Simulation summary

Formula  Method  Remark  Exchange rate per path with a surface atom at 25 °C [s⁻¹]  Exchange rate per path with a surface atom at 100 °C [s⁻¹]  Exchange rate per path with a surface atom at 250 °C [s⁻¹]  Exchange rate per path with a surface atom at 400 °C [s⁻¹]
isolated Co adatom on 2 ML of pseudomorphic Co on Cu(100)  transition-state theory on RPBE with PBEsol's prefactor  not checked against measurements; the added element's arrangement is assumed; the prefactor is assumed, and may be tenfold off  0.14  68  81000  4.1e+06